DFT results

We ran GFN1-xTB (tight binding) on VTi5C6 (C2/m) ((100) in-plane biaxial strain of -0.75%) and found that its cell volume per atom is 9.4 Å³/atom.